* a Ge dangling bond (backed by two Si and one Ge) with added OH near the interface of SiO2 on relaxed Si0.5Ge0.5(001), 0.9 Å into the Si0.5Ge0.5 from interface 1: r2SCAN meta-GGA (remark: one site in one model; the site was built around H, so may be tight; a lower structure may be missing; not checked against measurements) binding energy (positive if bound) relative to a free OH radical (charge 0 before and after) 3.99 eV, binding energy (positive if bound) relative to a free OH radical (Fermi level at the VBM of Si0.5Ge0.5) 3.99 eV, binding energy (positive if bound) relative to a free OH radical (Fermi level at mid-gap of Si0.5Ge0.5) 3.78 eV, binding energy (positive if bound) relative to a free OH radical (Fermi level at the CBM of Si0.5Ge0.5) 3.48 eV